formula & space group & method & remark & electron effective mass [m_e] \\
\hline
orthorhombic Ca4TeSeF4 & Cmmm & DFT-PBEsol & doubtful: it relaxed to a cell whose proportions differ from the given one's by over 8% & 1.39 \\